ωB97X-D3(BJ) predicts that the exchange reaction Ta(CH3)F4(g) + Al(CH3)3(g) → Ta(CH3)2F3(g) + Al(CH3)2F(g) has a d(Ta–C) of the new bond in the first product of 2.14 Å, a Mayer bond order (MBO) of the newly formed Ta–C bond in the first product of 1.09, a q_Ta (Hirshfeld, product 1) of 0.86 e, an Al-F bond length in the second product (bond formed by the reaction) of 1.67 Å, a Mayer bond order (MBO) of the newly formed Al–F bond in the second product of 1.06 and a Hirshfeld charge at the Al center of the second product of 0.65 e.
DD-r²SCAN gives the complex formed by manganese in an interstitial position and a substitutional gold impurity in diamond cubic Si (spin magnetic moments of 4 and 5 μB in charge states 0 and -1, respectively) an acceptor level (-/0) above Ev of 0.82 eV and an acceptor level (-/0) below Ec of 0.33 eV.
r2SCAN gives the recoil ejection of GaCl from the surface of reconstructed amorphous InGaZnO4 with OH, plus 1.7 HCl per nm² (outward momentum normal to the surface imparted to the entire GaCl moiety, attached via 3 Ga–O bonds with its Ga lying 1.71 Å beneath the topmost atom, 1.16 nm² simulation cell, 0 K) (remark: not checked against measurements; a learned potential made the glass) an E_removal (neutral GaCl to infinite separation, unrelaxed) of 8.54 eV.
r²SCAN+rVV10 predicts that the band of the antisymmetric Hf-O stretch of OH bonded to three Hf (mixed with the antisymmetric Hf-O stretch of OH bonded to two Hf; one mode per cell) at the reacting site after the step O-H* + HfCl4 → O-HfCl3* + HCl on HfO2(001) (monoclinic, hydroxylated, 7.6 bridging OH/nm²) (in-plane cell area of 1.1 nm²) (remark: the product may have lower forms; less sure, as it couples to atoms that were held) has a contrib. of named motion to band of 44 %.
r²SCAN+rVV10 gives the etch step CH3Cl(g) → CH3 (on 1 Al and 2 Ru) + Cl (on 2 Ru) (CH3Cl breaking its C-Cl bond) on adsorbate-free RuAl(110) (surface area of 1.00 nm² per cell) (remark: not checked against measurements; its electronic state is in doubt; r2SCAN+rVV10's magnetism here may be an artefact) a reaction energy from the separated reactants to the product of -2.42 eV.
PBEsol predicts that the band of the Si-O stretch of OH bonded to Si (mixed with the bend of OH bonded to Si; motion of the slab's own bonds; 5 modes per cell) at the reacting site before the step O-SiMe3* + MoO2Cl2 → O-MoO2Cl* + SiMe3Cl (earlier: SiMe3(NMe2) binds at O-H and loses NMe2 as HNMe2) on α-cristobalite SiO2(101) with 4.9 single silanols per nm² (1.6 nm² cell) has an average length of the bonds undergoing the stretching vibration of 1.640 Å.
r²SCAN+rVV10//rev-vdW-DF2 gives the reaction Ru(CH2CHCHCH2)(PhEt)* → Ru(CH2CHCCH2)(PhEt)* + H* on Ru(10-15) precovered with 11.8 H per nm² (1.69 nm² cell, PhEt: ethylbenzene) (remark: the same calculation in rev-vdW-DF2 missed its lab check on clean surfaces' barriers; an adsorbate's ring lies on the surface, and has nearly left its metal) an activation energy from the adsorbed reactant of 0.83 eV.
ωB97M-V/SMD//B3LYP-D4 predicts that H3PO4-mediated scission of the B–N bond in B(NH2)(OH)–NHB(NH2)2 in water (boron nitride cluster model) (microsolvated by 3 extra waters, 1 mol/L etchant, associative route) (remark: this method missed its lab check; probably overstates the barrier, as another protonated group would leave first) has an effective activation Gibbs energy at 25 °C (maximum rise above the lowest preceding minimum, reactants included) of 48.6 kJ mol⁻¹ and a log10 k (Eyring, per bond, k in s⁻¹, 25 °C, 1 M etchant) of 4.3.
r2SCAN gives rhodium at the titanium position in rhombohedral BaTiO3 in R3m a Bader charge on Rh for defect charge state q = +2 of 1.95 e, a Bader charge on Rh for defect charge state q = +1 of 1.80 e, a Bader charge on Rh for defect charge state q = 0 of 1.62 e, a Bader charge on Rh for defect charge state q = -1 of 1.40 e and a Bader charge on Rh for defect charge state q = -2 of 1.14 e.
HISS + transition-state theory with r²SCAN prefactors predicts that hydrogen interstitial defect in amorphous In-Ga-Zn oxide of metal composition In:Ga:Zn = 2:3:1 (174-atom cell, configuration 6) (remark: a learned potential made the glass; the activation energy is too high, to judge by measurements) has a log₁₀(D / cm² s⁻¹) at 100 °C for EF = E_CBM, including trapping at q = -1 of -23.2, a log₁₀(D / cm² s⁻¹) at 200 °C for EF = E_CBM, including trapping at q = -1 of -18.7, a log₁₀(D / cm² s⁻¹) at 300 °C for EF = E_CBM, including trapping at q = -1 of -15.7 and a log₁₀(D / cm² s⁻¹) at 400 °C for EF = E_CBM, including trapping at q = -1 of -13.6.
HSE06 gives the complex formed by silicon at the germanium position and aluminum at the germanium position in rutile GeO2 (charge 0, spin 1/2, about Cs symmetry, nucleus: Al with 6 O at 1.84 to 2.01 Å, part of the defect, 2.01 Å from the atom with the most spin) (remark: the isotropic part lacks core polarization) an isotropic ²⁷Al HFCC of -12.6 MHz and a b(²⁷Al) = (A∥ − A_iso)/2 of 0.90 MHz.
ωB97M-V/SMD//B3LYP-D4 with no outer waters and a literature proton hydration energy predicts that the aqueous equilibrium [Sr(SO4)(H2O)7] ⇌ [Sr(SO4)(OH)(H2O)5]⁻ + H2O + H⁺ (ligand, in any protonation state: sulfate) (remark: this method missed its lab check; the method's mean absolute error on like measurements is 4.1 log units) has an ionisation constant pKa at 25 °C of 17.0 and a standard free energy of reaction (ΔG°_r, 25 °C) of 97.1 kJ mol⁻¹.